Crystal  Symmetry  System  Theory  Result
hexagonal Ba3Mg3In2Ga  P-62m, No. 189  -  TM  DOS within ~0.2 eV of EF 0.949 states/eV per atom
monoclinic In2PAs  Pm, No. 6  +2.4% biaxial strain in the (001) plane  PET-MAD-S 1.6 (machine-learned potential)  V/N 27.9 Å3/atom